Formula, Symmetry, System, Method, Remark, Thermopower at 900 K for a doping level of 1e+18 cm⁻³ [uV/K], Thermopower at 900 K for a doping level of 1e+19 cm⁻³ [uV/K], Thermopower at 900 K for a doping level of 1e+20 cm⁻³ [uV/K]
Sr3BiN, Pm-3m, electrons, r2SCAN + spin-orbit coupling, "The undoped crystal's own electrons and holes change the coefficient by 10 μV/K or more up to 10¹⁸ per cm³ at 600 K and up to 10¹⁹ at 900 K, and the second set's often at heavier doping and lower temperature too. Those values hang on the gap, and on giving electrons and holes the same relaxation time. r2SCAN usually makes a gap too narrow. HSE06 gives these bands a gap of 0.58 eV", -43, -258, -184